First-principles data

rhombohedral Al3NiTa2 (R-3m), substitutional Pb on the Al site (Pb_{Al}), 1/12 substitution by r²SCAN -> density of states within about 0.4 eV of the Fermi level 0.456 states/eV per atom
hexagonal GaPdHf (P-62c), substitutional In on the Pd site (In_{Pd}) (10-fold site), 1/12 substitution by MGGAC -> density of states within about 0.4 eV of the Fermi level 0.374 states/eV per atom
SnPt3SSe7 (P3m1), neutral Pt vacancy (site 3 of 3), 48-atom cell by HSE06+D3(BJ) -> density of states within about 0.4 eV of the Fermi level 0.224 states/eV per atom
xifengite (Fe5Si3), substitutional vanadium on the Fe site (8-fold site), 1/20 substitution by HISS -> density of states within about 0.4 eV of the Fermi level 0.181 states/eV per atom, spin polarisation near the Fermi level -0.79 %, net spin moment of the cell 40.72 μB, largest spin moment on one atom 2.678 μB
tetragonal GaZn7La2 (P-4m2), neutral Zn-site vacancy (V_{Zn}) (site 5 of 5), 30-atom host supercell by r²SCAN -> density of states within about 0.4 eV of the Fermi level 0.568 states/eV per atom
rhombohedral GaCuPd2Sc4 (R-3m), neutral Pd on the Sc site (Pd_{Sc}) (8-fold site), 32-atom host supercell by HSE06 -> density of states within about 0.4 eV of the Fermi level 0.488 states/eV per atom
PtNi5Al6 (Pmmm), neutral Ni vacancy (site 1 of 3), 24-atom cell by GGA-PBEsol -> density of states within about 0.4 eV of the Fermi level 0.416 states/eV per atom
tetragonal W5Ta4 (I4/mmm), substitutional vanadium on the W site (next to 8 W), 1/15 substitution by LDA -> density of states within about 0.4 eV of the Fermi level 0.726 states/eV per atom